First-principles data

## WTiSe3Te [P3m1], -1.5% biaxial strain in the (0001) plane
rVV10 results
average volume per atom: 23 A^3/atom

## Ba₂Te₂SeS [P1], -1.2% biaxial strain in the (001) plane
DFT (r2SCAN) results
average volume per atom: 36 A^3/atom

## HfZrCO [P4/mmm]
DFT (r2SCAN) results
average volume per atom: 12 A^3/atom

## AgNaSn₂Cl₆ [R3]
DFT (r2SCAN) results
average volume per atom: 30 A^3/atom

## IrNiGe [P4/nmm]
hybrid DFT (HSE06) results
average volume per atom: 13 A^3/atom

## Pd₂CuAgSn₈ [I4/mmm]
MACE-MPA-0 (machine-learned potential) results
average volume per atom: 24 A^3/atom

## Hg2ZnSeTe2 [Imm2]
r²SCAN+D3(BJ)+SOC results
average volume per atom: 30 A^3/atom

## Mn3W3Si2 [R32]
MACE-MPA-0 (machine-learned potential) results
average volume per atom: 13 A^3/atom

## Ti₂Pd₂GeSi [R3m]
PET-OMat-S (machine-learned potential) results
average volume per atom: 17 A^3/atom

## RbLiCl2 [P4/nmm], +2.4% uniaxial strain along [001]
r²SCAN+D3(BJ) results
average volume per atom: 26 A^3/atom

## CSi₉ [R3m]
DFT (r2SCAN) results
average volume per atom: 18 A^3/atom

## Ge3Si7 [R3m], +1.5% biaxial strain in the (0001) plane
DFT (PBEsol) results
average volume per atom: 21 A^3/atom